| formula | system | functional | remark | H-C distance at the transition state (a bond that the reaction forms) [Å] | Si-O distance at the transition state (a bond that the reaction forms) [Å] | O-H distance at the transition state (a bond that the reaction breaks) [Å] | Si-C distance at the transition state (a bond that the reaction breaks) [Å] | lower bound on the transition state's imaginary frequency [cm-1] |
|---|---|---|---|---|---|---|---|---|
| a-SiO₂ surface, OH coverage 4.1 nm⁻² | reaction O-H* + SiMe3(NC4H8) → O-SiMe2(NC4H8)* + CH4 (first ligand exchange), 1.45 nm² cell | r²SCAN+rVV10 | one patch of a glass that a learned potential made; the reference surface relaxed to a lower form | 1.27 | 3.19 | 1.41 | 2.11 | 683 |